Computed values

CsEu(SO4)2 (#147) / HSE06 hybrid DFT / calculated energy gap: 3.01 eV
Ba2Pt2Sn (#15) / HSE06 hybrid DFT / calculated energy gap: 0.00 eV
ordered Rb1.5Li0.5PuSe3 (#12) / HSE06 hybrid DFT / calculated energy gap: 1.23 eV
Hf5FeSb3 (#189) / r2SCAN meta-GGA / calculated energy gap: 0.00 eV
Mn4PuS8 (#166) / HSE06 hybrid DFT / calculated energy gap: 0.00 eV
Na4P2S6 (#12) / GW (G0W0@r2SCAN) / calculated energy gap: 4.89 eV
Rb5H4Cl (#71) / HSE06 hybrid DFT / calculated energy gap: 4.19 eV
Mg14CoVO16 (#123) / r2SCAN+U / calculated energy gap: 1.32 eV